Calculated properties

A P substitutional on S (PS) in CuGaS3SeSn (No. 7) was studied in r2SCAN, against HSE06's band edges, where its depth of the donor charge transition level from the CBM equals 1.52 eV, its deepest defect level measured from the nearest band edge equals 0.88 eV and its acceptor level above the VBM equals 1.04 eV.
Within r2SCAN, against HSE06's band edges, a H interstitial (H_i) in Zn2SiO4 (zinc orthosilicate) (No. 148) is found to have a depth of the donor charge transition level from the CBM of 0.78 eV, an acceptor level above the VBM of 4.05 eV, a deepest defect level measured from the nearest band edge of 0.78 eV and a formation energy of interstitial H⁺ with the Fermi level at the valence band maximum (H2 gas reference) of -1.99 eV.
Within r2SCAN, against HSE06's band edges, a Cu interstitial (Cu_i) in pyrochlore LHO (No. 227) is found to have a depth of the donor charge transition level from the CBM of 1.42 eV, an acceptor level above the VBM of 4.57 eV and a deepest defect level measured from the nearest band edge of 1.80 eV.
Fe on Al's site in Zn2AlPN4 (Pmn21) was studied in r2SCAN, against HSE06's band edges, where its depth of the donor charge transition level from the CBM equals 3.89 eV, its acceptor level above the VBM equals 2.50 eV and its energy depth of the deepest Fe-related level equals 1.72 eV.
Within r2SCAN, against HSE06's band edges, a H interstitial (H_i) in Be4Te5Zn (No. 36) is found to have a depth of the donor charge transition level from the CBM of 2.07 eV, an acceptor level above the VBM of 0.71 eV, a deepest defect level measured from the nearest band edge of 0.71 eV and an E_f(H_i⁺, E_F = E_VBM) of 1.50 eV.
Within r2SCAN+rVV10, against HSE06's band edges, a H interstitial (H_i) in BeCu2SiTe4 (No. 7) is found to have a depth of the donor charge transition level from the CBM of 1.05 eV, an acceptor level above the VBM of 0.26 eV, a deepest defect level measured from the nearest band edge of 0.26 eV and an E_f(H_i⁺, E_F = E_VBM) of 1.56 eV.
A P substitutional on S (PS) in Ca4HfS12Zr3 (No. 146) was studied in r2SCAN, against HSE06's band edges, where its depth of the donor charge transition level from the CBM equals 1.54 eV.
Within r2SCAN, against HSE06's band edges, a H interstitial (H_i) in AsSYZn (No. 156) is found to have a depth of the donor charge transition level from the CBM of 0.85 eV, an acceptor level above the VBM of 0.80 eV, a deepest defect level measured from the nearest band edge of 0.80 eV and an E_f(H_i⁺, E_F = E_VBM) of 0.91 eV.
A H interstitial (H_i) in γ-indium(II) selenide was studied in r2SCAN+rVV10, against HSE06's band edges, where its depth of the donor charge transition level from the CBM equals 0.48 eV, its acceptor level above the VBM equals 0.67 eV, its deepest defect level measured from the nearest band edge equals 0.48 eV and its E_f(H_i⁺, E_F = E_VBM) equals 1.21 eV.
Within r2SCAN, against HSE06's band edges, interstitial H in Sr3SiO5 (P4/ncc) is found to have a depth of the donor charge transition level from the CBM of 1.76 eV, a deepest defect level measured from the nearest band edge of 1.76 eV, an acceptor level above the VBM of 3.80 eV and a formation energy of interstitial H⁺ with the Fermi level at the valence band maximum (H2 gas reference) of -1.79 eV.
Within a hydrogen-like model (on r2SCAN+rVV10's band mass), a H interstitial (H_i) in Pd3Se4Tl2 (No. 69) (remark: a hydrogen-like estimate) is found to have a depth of the donor charge transition level from the CBM of 0.01 eV and a deepest defect level measured from the nearest band edge of 0.01 eV.
Within r2SCAN, against HSE06's band edges, a H interstitial (H_i) in Be4LiNa3Sb4 (No. 164) (remark: relaxed again to a c axis 10% longer than its try's) is found to have a depth of the donor charge transition level from the CBM of 1.04 eV, an acceptor level above the VBM of 0.39 eV, a deepest defect level measured from the nearest band edge of 0.39 eV and an E_f(H_i⁺, E_F = E_VBM) of 0.84 eV.
Within r2SCAN, against HSE06's band edges, a Co interstitial (Co_i) in Al7InN8 (No. 8) is found to have a depth of the donor charge transition level from the CBM of 0.89 eV, a deepest defect level measured from the nearest band edge of 1.62 eV and an acceptor level above the VBM of 4.22 eV.
Within a hydrogen-like model (on r2SCAN's band mass), interstitial H in spinel MgIn2O4 (Fd-3m) (remark: a hydrogen-like estimate) is found to have a depth of the donor charge transition level from the CBM of 0.05 eV and a deepest defect level measured from the nearest band edge of 0.05 eV.
A H interstitial (H_i) in B1 yttrium(III) nitride was studied in a hydrogen-like model (on r2SCAN's band mass) (remark: a hydrogen-like estimate), where its depth of the donor charge transition level from the CBM equals 0.00 eV and its deepest defect level measured from the nearest band edge equals 0.00 eV.
A P substitutional on S (PS) in Al4As6Br2Mg3S8 (No. 164) was studied in r2SCAN+rVV10, against HSE06's band edges, where its depth of the donor charge transition level from the CBM equals 1.89 eV, its acceptor level above the VBM equals 0.22 eV and its deepest defect level measured from the nearest band edge equals 0.22 eV.
Within r2SCAN, against HSE06's band edges, an As substitutional on Se (AsSe) in Al2KPSe2 (No. 115) is found to have a depth of the donor charge transition level from the CBM of 1.84 eV, an acceptor level above the VBM of 1.63 eV and a deepest defect level measured from the nearest band edge of 0.93 eV.
A H interstitial (H_i) in chalcopyrite lithium gallium ditelluride (No. 122) was studied in r2SCAN, against HSE06's band edges, where its depth of the donor charge transition level from the CBM equals 1.36 eV, its acceptor level above the VBM equals 1.16 eV, its deepest defect level measured from the nearest band edge equals 1.16 eV and its E_f(H_i⁺, E_F = E_VBM) equals 0.84 eV.
Within r2SCAN+rVV10, against HSE06's band edges, a H interstitial (H_i) in As4B2BeSi (No. 82) is found to have a depth of the donor charge transition level from the CBM of 0.73 eV, an acceptor level above the VBM of 0.70 eV, a deepest defect level measured from the nearest band edge of 0.70 eV and an E_f(H_i⁺, E_F = E_VBM) of 1.72 eV.
Interstitial H in Cu2ZnGeSe4 (I-4) was studied in r2SCAN+rVV10, against HSE06's band edges, where its depth of the donor charge transition level from the CBM equals 0.36 eV, its acceptor level above the VBM equals 0.73 eV, its deepest defect level measured from the nearest band edge equals 0.36 eV and its E_f(H_i⁺, E_F = E_VBM) equals 1.27 eV.
Within a hydrogen-like model (on r2SCAN's band mass), a H interstitial (H_i) in zinc-blende indium mononitride (remark: a hydrogen-like estimate) is found to have a depth of the donor charge transition level from the CBM of 0.01 eV and a deepest defect level measured from the nearest band edge of 0.01 eV.
Within r2SCAN, against HSE06's band edges, interstitial Ru in La2MgGeO6 (R-3) is found to have a depth of the donor charge transition level from the CBM of 3.12 eV and a deepest defect level measured from the nearest band edge of 2.87 eV.
Within r2SCAN, against HSE06's band edges, interstitial H in MgZnTeSe (R3m) is found to have a depth of the donor charge transition level from the CBM of 1.45 eV, a deepest defect level measured from the nearest band edge of 0.83 eV, an acceptor level above the VBM of 0.83 eV and an E_f(H_i⁺, E_F = E_VBM) of 1.23 eV.
Within r2SCAN+rVV10, against HSE06's band edges, a P substitutional on S (PS) in As4S29 (No. 1) is found to have a depth of the donor charge transition level from the CBM of 2.79 eV, an acceptor level above the VBM of 1.98 eV, a deepest defect level measured from the nearest band edge of 1.15 eV, a photon energy at the acceptor emission maximum of 1.73 eV and a classical capture barrier height in the configuration coordinate diagram of 3.05 eV.
A Cl interstitial (Cl_i) in olivine magnesium orthogermanate was studied in r2SCAN, against HSE06's band edges, where its depth of the donor charge transition level from the CBM equals 2.74 eV and its deepest defect level measured from the nearest band edge equals 2.73 eV.
N on O's site in double perovskite Sr2AlTaO6 (Fm-3m) was studied in r2SCAN, against HSE06's band edges, where its depth of the donor charge transition level from the CBM equals 3.84 eV, its acceptor level above the VBM equals 1.74 eV and its energy depth of the deepest N-related level equals 1.74 eV.
Within r2SCAN, against HSE06's band edges, interstitial H in CuHgBe2InTe5 (P21) is found to have a depth of the donor charge transition level from the CBM of 0.87 eV, a deepest defect level measured from the nearest band edge of 0.72 eV, an acceptor level above the VBM of 0.72 eV and an E_f(H_i⁺, E_F = E_VBM) of 1.11 eV.
Interstitial H in ZrTaN3 (Pnma) was studied in a hydrogen-like model (on r2SCAN's band mass) (remark: a hydrogen-like estimate), where its depth of the donor charge transition level from the CBM equals 0.03 eV and its deepest defect level measured from the nearest band edge equals 0.03 eV.
A P substitutional on S (PS) in Be2HgS5Zn2 (No. 5) was studied in r2SCAN+rVV10, against HSE06's band edges, where its depth of the donor charge transition level from the CBM equals 2.65 eV, its acceptor level above the VBM equals 1.03 eV, its deepest defect level measured from the nearest band edge equals 1.03 eV, its photon energy at the acceptor emission maximum equals 2.05 eV and its classical capture barrier height in the configuration coordinate diagram equals 3.66 eV.
Within r2SCAN, against HSE06's band edges, a H interstitial (H_i) in Be3Te4Zn (No. 215) is found to have a depth of the donor charge transition level from the CBM of 1.91 eV, an acceptor level above the VBM of 0.80 eV, a deepest defect level measured from the nearest band edge of 0.80 eV and an E_f(H_i⁺, E_F = E_VBM) of 1.43 eV.
Within r2SCAN, against HSE06's band edges, a N substitutional on O (NO) in La2O5Pd2 (No. 84) is found to have a depth of the donor charge transition level from the CBM of 2.35 eV, an acceptor level above the VBM of 1.61 eV, a deepest defect level measured from the nearest band edge of 1.26 eV, a photon energy at the acceptor emission maximum of 1.13 eV and a classical capture barrier height in the configuration coordinate diagram of 0.68 eV.
A Zn substitutional on Be (ZnBe) in AgBeGeNaO4 (No. 7) was studied in r2SCAN, against HSE06's band edges, where its depth of the donor charge transition level from the CBM equals 2.43 eV and its deepest defect level measured from the nearest band edge equals 0.73 eV.